Crystal, Space group, Method, Remark, Result
Cs₈MnAu₈I₁₅Br₈, P1, r2SCAN+rVV10, the magnetic order is undecided, largest atomic moment 4.34 μB; magnetisation 0.04 T; size of the spin polarisation at Fermi level 3 %; lead of parallel spins over the best other order 0.0 meV per magnetic atom
Tb2CuGe4O12, P-1, HSE06 hybrid DFT, 4f moments left out; the magnetic order is undecided, largest atomic moment 0.78 μB; magnetisation 0.00 T; lead of parallel spins over the best other order 0.0 meV per magnetic atom